rhombohedral OsRu8As6 (R-3, no. 148) / r²SCAN / mass per unit volume 10.49 g/cm^3 / average nearest-neighbor distance ⟨dNN⟩ 2.421 Å / lattice parameter a 6.866 Å / cell length c 16.85 Å / average distance from Ru to its 4 nearest neighbors 2.450 Å / average distance from Os to its 4 nearest neighbors 2.613 Å
CoRhAs2P2 (Pc) / HSE06 / mass per unit volume 6.950 g/cm^3 / average nearest-neighbor distance ⟨dNN⟩ 2.268 Å / lattice parameter a 5.805 Å / lattice constant b 5.801 Å / cell length c 5.840 Å / angle between the a and c axes of the conventional cell 114.8 °
monoclinic AlIn3B4Sb6As2 (Cm, no. 8) / r2SCAN+rVV10 / mass per unit volume 5.658 g/cm^3 / average nearest-neighbor distance ⟨dNN⟩ 2.349 Å / lattice parameter a 28.32 Å / lattice constant b 3.993 Å / cell length c 6.934 Å / angle between the a and c axes of the conventional cell 104.2 °
rhombohedral CaSnGeP2 (R3m, no. 160) / r2SCAN+rVV10 / mass per unit volume 4.368 g/cm^3 / average nearest-neighbor distance ⟨dNN⟩ 2.658 Å / average distance from Ge to its 3 nearest neighbors 2.530 Å / average distance from Sn to its 3 nearest neighbors 2.660 Å